Al$_5$Sb$_3$Te$_3$ [Cm] was studied in r2SCAN, where its crystallographic density D$_x$ equals 4.34 g/cc, its E$_{compound}$ − E$_{competing}$ phases equals 23 meV/atom and its E$_{coh}$ equals 3.33 eV per atom. Within r2SCAN, the (100) surface of IrN2 [P21/c] is found to have a work function φ of 4.87 eV.